{"formula": "monoclinic SrAg(CO3)2", "sg": "C2/c", "xc": "DFT-r2SCAN", "remark": "has imaginary modes; without LO-TO splitting", "highest phonon wavenumber at q = 0 (without LO–TO splitting) [cm^-1]": 1491}
{"formula": "AgIn5Te4Se4", "sg": "P-42m", "xc": "r2SCAN+rVV10", "remark": "without LO-TO splitting", "highest phonon wavenumber at q = 0 (without LO–TO splitting) [cm^-1]": 210}
{"formula": "orthorhombic LiNb2O5", "sg": "Cmcm", "xc": "DFT-r2SCAN", "remark": "without LO-TO splitting", "highest phonon wavenumber at q = 0 (without LO–TO splitting) [cm^-1]": 769}
{"formula": "orthorhombic SrZrSe3", "sg": "Pnma", "xc": "r2SCAN+rVV10", "remark": "without LO-TO splitting", "highest phonon wavenumber at q = 0 (without LO–TO splitting) [cm^-1]": 271}
{"formula": "orthorhombic NiSi2P3", "sg": "Imm2", "xc": "DFT-r2SCAN", "remark": "without LO-TO splitting", "highest phonon wavenumber at q = 0 (without LO–TO splitting) [cm^-1]": 517}
{"formula": "orthorhombic ErNiGa2", "sg": "Cmcm", "xc": "DFT-r2SCAN", "remark": "without LO-TO splitting", "highest phonon wavenumber at q = 0 (without LO–TO splitting) [cm^-1]": 233}
{"formula": "antiperovskite Sr3SnO", "sg": "Pm-3m", "xc": "r2SCAN+rVV10", "remark": "without LO-TO splitting", "highest phonon wavenumber at q = 0 (without LO–TO splitting) [cm^-1]": 259}
{"formula": "monoclinic MgGeF4", "sg": "C2", "xc": "r2SCAN+rVV10", "remark": "without LO-TO splitting", "highest phonon wavenumber at q = 0 (without LO–TO splitting) [cm^-1]": 566}